Compound, Space group, Case, Theory, Remark, Result
MgAl2O4 spinel, Fd-3m, -1% biaxial strain in the (110) plane, PET-OMAD-S (machine-learned potential), -, E(ε) − E(0) 2.293 meV atom⁻¹; average of the two in-plane principal stresses (tension taken as positive) -3.854 GPa
RbTcF₆, Fm3̄m, "+3% biaxial strain in the (110) plane, other dimensions held", r²SCAN, -, E(ε) − E(0) 3.774 meV atom⁻¹; average of the two in-plane principal stresses (tension taken as positive) 0.683 GPa
Y₃ScO₆, R3̄, +1% uniaxial strain along [11-20], r²SCAN, -, "E(ε) − E(0) 0.840 meV atom⁻¹; uniaxial stress (+ tensile, − compressive) 1.909 GPa"
ScInW₂N₆, Pm, "-3% biaxial strain in the (100) plane, other dimensions held", r²SCAN, -, E(ε) − E(0) 27.71 meV atom⁻¹; average of the two in-plane principal stresses (tension taken as positive) -11.04 GPa
Mg₂Hg₂ZnS₅, R3m, -1.5% biaxial strain in the (11-20) plane, PBEsol, -, E(ε) − E(0) 2.939 meV atom⁻¹; average of the two in-plane principal stresses (tension taken as positive) -1.352 GPa
D022 TaNi3, I4/mmm, +2.4% biaxial strain in the (100) plane, PET-OMat-S (machine-learned potential), -, E(ε) − E(0) 10.05 meV atom⁻¹; average of the two in-plane principal stresses (tension taken as positive) 5.222 GPa
Rh₃NiGa₂, P3̄m1, +0.75% shear strain between [0001] and [11-20], PET-OMat-S (machine-learned potential), -, E(ε) − E(0) 0.169 meV atom⁻¹; shearing stress (τ) 0.531 GPa
fluorite-type strontium dichloride, Fm3̄m, -1.6% uniaxial strain along [110], r²SCAN+D3(BJ), -, "E(ε) − E(0) 0.754 meV atom⁻¹; uniaxial stress (+ tensile, − compressive) -0.535 GPa"
ordered Mg₀.₅Zn₀.₅Se, R3̄m, -3.6% biaxial strain in the (10-10) plane, r²SCAN, -, E(ε) − E(0) 24.49 meV atom⁻¹; average of the two in-plane principal stresses (tension taken as positive) -5.941 GPa
zincblende magnesium selenide, -, -1.5% biaxial strain in the (110) plane, r²SCAN, -, E(ε) − E(0) 3.160 meV atom⁻¹; average of the two in-plane principal stresses (tension taken as positive) -1.243 GPa
black orthorhombic caesium lead triiodide, -, -2.4% uniaxial strain along [100], PBEsol, -, "E(ε) − E(0) 0.799 meV atom⁻¹; uniaxial stress (+ tensile, − compressive) -0.254 GPa"
platinum disulphide (PtS₂), P6₃mc, +0.8% biaxial strain in the (0001) plane, rev-vdW-DF2, -, E(ε) − E(0) 1.450 meV atom⁻¹; average of the two in-plane principal stresses (tension taken as positive) 1.633 GPa
CsTiO₆Cl, P312, -1.2% biaxial strain in the (0001) plane, PET-OMAD-S (machine-learned potential), -, E(ε) − E(0) 3.413 meV atom⁻¹; average of the two in-plane principal stresses (tension taken as positive) -3.043 GPa
wurtzite GaAs, P63mc, "+3% biaxial strain in the (11-20) plane, other dimensions held", r²SCAN, -, E(ε) − E(0) 21.49 meV atom⁻¹; average of the two in-plane principal stresses (tension taken as positive) 4.716 GPa
LiYS₂, I4₁/amd, "+1.6% biaxial strain in the (001) plane, other dimensions held", LDA, -, E(ε) − E(0) 5.939 meV atom⁻¹; average of the two in-plane principal stresses (tension taken as positive) 3.075 GPa
cubic aluminum monophosphide, -, +1.2% uniaxial strain along [111], PET-OMat-S+D3(BJ) (machine-learned potential), -, "E(ε) − E(0) 1.245 meV atom⁻¹; uniaxial stress (+ tensile, − compressive) 1.720 GPa"
Ga₃AlN₃As, P3m1, +3.6% shear strain between [1-100] and [11-20], r²SCAN, doubtful, E(ε) − E(0) 3.583 meV atom⁻¹
Ag₂AlBS₄, I4̄, +0.75% biaxial strain in the (001) plane, r²SCAN, -, E(ε) − E(0) 0.532 meV atom⁻¹; average of the two in-plane principal stresses (tension taken as positive) 0.589 GPa
Ga2PAs, P3m1, +0.5% biaxial strain in the (0001) plane, vdW-DF2, -, E(ε) − E(0) 0.467 meV atom⁻¹; average of the two in-plane principal stresses (tension taken as positive) 0.589 GPa
chalcopyrite-type CuPN₂, -, "+2.4% uniaxial strain along [001], other dimensions held", PET-OMat-S (machine-learned potential), -, "E(ε) − E(0) 5.226 meV atom⁻¹; uniaxial stress (+ tensile, − compressive) 7.130 GPa"
NaLaVO₄, P4/nmm, "-2.25% uniaxial strain along [001], other dimensions held", SevenNet-0 (machine-learned potential), not the ground state, "E(ε) − E(0) 2.551 meV atom⁻¹; uniaxial stress (+ tensile, − compressive) -2.792 GPa"
Hg₄CdSe₂Te₃, Imm2, +1% biaxial strain in the (010) plane, Stillinger-Weber (force field), -, E(ε) − E(0) 1.390 meV atom⁻¹; average of the two in-plane principal stresses (tension taken as positive) 0.708 GPa
BiTeF, P3m1, "+1.6% uniaxial strain along [11-20], other dimensions held", LDA, doubtful: it relaxed to a cell whose proportions differ from the given one's by over 8%, "E(ε) − E(0) 1.879 meV atom⁻¹; uniaxial stress (+ tensile, − compressive) 1.759 GPa"
carborundum (SiC), P4₂/mnm, "+1.6% biaxial strain in the (001) plane, other dimensions held", EDIP (force field), -, E(ε) − E(0) 8.814 meV atom⁻¹; average of the two in-plane principal stresses (tension taken as positive) 7.690 GPa